First-principles data

With r²SCAN, we obtain for tetragonal Ag2CuSbS4 [I-42m] (remark: doubtful: the gap is so narrow that the bands may be crossed or inverted) a computed E_gap of 0.0 eV.